Q: What does GGA-PBE give for Ti3ZrGe4Si4 (C2, monoclinic) (-1% [001] uniaxial strain)?
A: The density of states N(E) averaged over approximately EF ± 0.4 eV is 0.363 states/eV per atom, the E_strain is 1.337 meV per atom and the uniaxial stress σ (positive in tension) is -2.925 GPa.